First-principles data

Compound, System, Method, Remark, Deformation energy of the surface [eV], E(adsorbate in adsorbed geometry) − E(relaxed free adsorbate) [eV], Adsorbate-surface interaction energy E_int at the adsorbed geometry [eV], "ΔEc,nl on adsorption (nonlocal dispersion term) [eV]", Adsorption-induced change in zero-point energy [eV], Highest harmonic vibrational frequency of the adsorbate [cm^-1]
"HBr/fluorinated β-Ga2O3(010) (F_t 2.9 nm⁻², F_br 8.7 nm⁻²)", "coverage 0.73 per nm², intact", r²SCAN+rVV10, "the surface is metastable, as it has a lower form; at best metastable, as a reacted form is lower in r2SCAN+rVV10", 0.25, 0.02, -1.01, -0.21, 0.05, 2156